DFT results

An Y–vacancy defect pair (Y_Hf–V_O) in o-HfO2 (space group Pca21) (charge 0, spin 1/2, on the O site with 3 Hf at a mean 2.10 Å, about C1 symmetry, nucleus: Hf with 6 O at 2.03 to 2.20 Å, with the most spin) was studied in PBEsol on HSE06 geometries (remark: hardly checked against measurements for such a metal; the electron may be partly the host's own; the orbital term is left out, and may be large; the isotropic part lacks core polarization), where its ¹⁷⁷Hf isotropic hyperfine parameter a_iso equals 146 MHz and its dipolar ¹⁷⁷Hf hyperfine coupling constant T (A∥ = a_iso + 2T) equals 10.8 MHz.